Task: estimate the r2SCAN meta-GGA result for Sr2AgSn (space group P4/mmm).
Answer: unscreened intraband plasma energy 4.69 eV, minimum Drude plasma frequency over polarization directions 2.50 eV, lowest plasmon energy ħω_pl 10.66 eV, plasmonic quality factor −ε_1/ε_2 at 633 nm 0.17, solar absorptance at zero transmittance 37 % and daylight transmittance of a 10 nm film 35 %